DFT results

When Pd (fcc, Fm-3m) is measured, the mean surface energy is 2.1 J/m². PW91 gives the (1 1 1) facet of fcc Pd (film 13.7 angstroms in thickness) (remark: doubtful: it includes the strain energy of another functional's geometry) a surface energy per unit area of 1.31 J m-2.

PBEsol predicts that a neutral W vacancy in HfWC (P3m1) (27-atom cell) has a mean radial displacement of the defect's first coordination shell (positive outward) of 0.057 Å and a displacement d$_{max}$ of the most displaced host atom of 0.071 Å.

HSEsol gives a neutral O self-interstitial in Ti$_3$Se$_2$O$_4$ (No. 5) (27-atom supercell) a calculated widest band gap in the vicinity of the Fermi level of 2.000 eV and a calculated occupied-unoccupied gap of 2.000 eV.

HSE06@PBE gives the (1 1 0) facet of Si$_3$Ge$_2$C$_3$ (No. 42) (film 9.5 angstroms in thickness) a calculated smallest direct gap of 0.736 eV.

revPBE gives a neutral Al vacancy (site 1 of 4) in ZnAl6SiN8 (Pm) (32-atom cell) a calculated widest band gap in the vicinity of the Fermi level of 2.778 eV and a calculated occupied-unoccupied gap of 0.145 eV.

rigid-ion Morse (force field) predicts that Sr$_4$ZrTi$_3$O$_{12}$ (No. 229) has a V/N of 12.6 A^3/atom.

PBEsol gives PbSiGeSn (No. 25) a density of states N(E) averaged over approximately E$_F$ ± 0.4 eV of 0.089 states/eV per atom and a Si$_2$GeSn–Pb$_2$GeSn mixing energy (Pmm2 endmembers as reference) of 66.67 meV/atom.

AM05 predicts that monoclinic WP$_2$ has a density of states N(E) averaged over approximately E$_F$ ± 0.2 eV of 0.260 states/eV per atom.

PBE predicts that LiZn (No. 65) has an E$_f$ of -0.20 eV/atom.

PBE0@PBE predicts that a sheet of Ge2AsP has an ionization potential (IP) of 6.10 eV.

r2SCAN predicts that Na2TaNbO6 (R3) (remark: doubtful: it includes the strain energy of another functional's geometry) has an E$_f$ of -2.79 eV/atom.

PBEsol gives a neutral missing Sb atom in PbSb$_2$O$_3$S$_3$ (No. 8) (27-atom cell, chemical potentials of the pure elements) a defect formation enthalpy ΔH$_f$ of 4.16 eV.